We ran r2SCAN+U+rVV10 on Cl$_6$MoNaTl$_2$ [R$\bar{3}$m, No. 166] and found that its average volume per atom is 27.1 Å3/atom.